DFT results

Crystal & Case & Theory & Remark & Decimal log of the ratio of uptake rates on oxidized Mo and on HfO$_{2}$ at 150 °C \\
\hline
amorphous MoO3 with 4.1 OH per nm² (a model of molybdenum's native oxide) versus amorphous HfO2 with 6.7 OH per nm² & initial uptake of tetrakis(dimethylamido)hafnium after the inhibitor (dimethylamino)trimethylsilane (100 Pa; a layer with a one-molecule gap in each cell wherever it stays), precursor at 10 Pa & transition-state theory on r2SCAN+rVV10 (no better than guessing on published processes) & this method missed its lab check on sticking probabilities; first steps on ideal surfaces, not a film's selectivity; one patch of a glass that a learned potential made; this approach missed its lab check on selectivity; uptake on HfO2 is rough; uptake on oxidised Mo is rough & 0.0 \\